First-principles data

Zn5Ti2Si [Pbam]
functional: DFT (r2SCAN)
reflectance (λ = 450 nm): 47 %
reflectance (λ = 550 nm): 50 %
reflectance (λ = 633 nm): 50 %
reflectance (λ = 650 nm): 50 %

Sc2La2O [P4/mmm]
functional: DFT (r2SCAN)
reflectance (λ = 450 nm): 54 %
reflectance (λ = 550 nm): 54 %
reflectance (λ = 633 nm): 59 %
reflectance (λ = 650 nm): 59 %

Sn4CuIrLa2 [Amm2]
functional: DFT (r2SCAN)
reflectance (λ = 450 nm): 47 %
reflectance (λ = 550 nm): 47 %
reflectance (λ = 633 nm): 51 %
reflectance (λ = 650 nm): 52 %

PtNi2Hf [P4/mmm]
functional: DFT (r2SCAN)
reflectance (λ = 450 nm): 61 %
reflectance (λ = 550 nm): 61 %
reflectance (λ = 633 nm): 59 %
reflectance (λ = 650 nm): 59 %